First-principles data

## α-cristobalite SiO2(101) surface with 4.9 OCH3 groups per nm², etch step (*O)3Si(OCH3) + HF(g) + H2O(g) → (*O)2SiF(OCH3) + *OH + H2O(g) (HF breaking the Si-O back bond, with H2O as the proton's relay), 1.63 nm² cell
r2SCAN+rVV10 results
remark: the product has a lower form
vacuum-referenced energy of the slab's highest occupied state after reaction and desorption of any volatile product: -6.63 eV
bottom of the slab's unoccupied states relative to vacuum at the end of the step, with any evolved gas removed: -0.46 eV
Δμ_⊥ per cell (outward positive, post-step minus pre-step surface, any gas product gone): 0.05 e Å